DFT results

tetragonal Ca₂CrNiO₆ in P4/mmm by BLYP (remark: doubtful) → largest on-site spin moment 0.756 μB
hexagonal Ca₂EuNi₆Zn₉ in P6/mmm by PBE+U → largest on-site spin moment 6.720 μB
tetragonal CrN in I4/mmm, +2.25% shear strain between [110] and [001] by PBEsol → largest on-site spin moment 2.174 μB, total energy per atom referenced to zero strain 1.144 meV/atom, shear stress τ 1.934 GPa; vs observed: unstrained CrN (NaCl type): ordered moment 2.4 μB (for Cr, low temperature, neutron diffraction)
monoclinic CdMnSeTe in Cm, -1.5% uniaxial strain along [100] by LDA → largest on-site spin moment 4.162 μB
tetragonal YFeF₆ in P4₂/m by r2SCAN → largest on-site spin moment 4.320 μB
trigonal NiBr₂ in P3̄m1 by LDA → largest on-site spin moment 1.316 μB, G_VRH 16.08 GPa, E_VRH 41.07 GPa, c11 100.2 GPa, c12 30.76 GPa, c13 12.27 GPa; vs observed: NiBr2 (CdCl2 type, R-3m): ordered moment 2 μB (for Ni)
tetragonal LiCr₂InF₈ in I422, -2.4% biaxial strain in the (001) plane by LDA+U → largest on-site spin moment 3.764 μB
orthorhombic KLiMn₃O₇ in Fmmm by r2SCAN → largest on-site spin moment 2.910 μB